Simulation summary

Task: estimate the r²SCAN result for Ag₈MgNi₁₀Pt₁₇ in P3̄m1 (remark: the magnetic order is undecided).
Answer: largest atomic moment 1.11 μB, magnetisation 0.00 T, size of the spin polarisation at Fermi level 0.00 % and lead of parallel spins over the best other order -3.1 meV per magnetic atom

Task: estimate the r²SCAN result for the BeI₄Pd(2 1 0) surface in Ibam.
Answer: surface energy 0.03 J/m²

Task: estimate the r²SCAN result for InMoO₁₂P₃ in R3̄.
Answer: shear modulus 37 GPa and Young's modulus 89 GPa

Q: What does HSE06 give for Mn2Cr(BO3)3 in C2/c (remark: the magnetic order is undecided)?
A: The magnetic moment is 0.00 μB per atom.